TASK run on •Si≡O3 defect near the interface of SiO2 on Si-strained Si0.75Ge0.25(001), 3.6 Å from interface 2 on the amorphous SiO2 side (remark: one site in one model; shallow levels aren't counted) finished: stable charge across the gap of Si0.75Ge0.25 = 0.00 e